Calculated properties

When the (010) facet of SnSiO<sub>4</sub> (space group Cmmm, no. 65) (13.0 Å thin film) is calculated with PBE, the E<sub>vac</sub> − E<sub>CBM</sub> is 5.9 eV.

When the (111) facet of AuSn<sub>2</sub> (space group Fm-3m, no. 225) (11.5 Å thin film) is calculated with revPBE, the calculated bandgap energy is 0.0 eV. As measured, bulk AuSn2 (Pbca) has a band gap of 0 eV (a metal, no gap).

When Cd<sub>3</sub>Se<sub>2</sub>S (space group Imm2, no. 44) is calculated with Stillinger-Weber (force field), the mean atomic volume is 27 Å^3/atom.

When the (001) facet of tetragonal strontium molybdate (9.1 Å thin film) is calculated with r2SCAN, the surface energy σ is 0.5 J/m^2.

We ran PBEsol on Mn<sub>2</sub>Fe<sub>3</sub> (space group C2/m, no. 12) and found that its net magnetization is 1.6 Bohr magnetons per atom.

When Co<sub>2</sub>IrAl<sub>3</sub> (space group P-3m1, no. 164) is calculated with LDA (remark: doubtful: it includes the strain energy of another functional's geometry), the formation energy per atom is -0.7 eV/atom.

We ran LDA on the (110) surface of MoCu2Al (space group P4/mmm) (5.9 Å film) and found that its density of electronic states g(E) within roughly 0.2 eV on either side of the Fermi level is 0.684 states/eV per atom.

We ran LDA on Fe<sub>2</sub>AlO<sub>4</sub> spinel (space group Fd-3m, no. 227) and found that its net magnetization is 1.3 Bohr magnetons per atom.